[ωB97M-V//ωB97X-D3(BJ)] gas-phase dissociation Y(NH2)(NMe2)2⁻ → Y(NH2)(NMe2)⁻ + NMe2 (remark: not checked against measurements): ΔE_diss(0 K) = 3.10 eV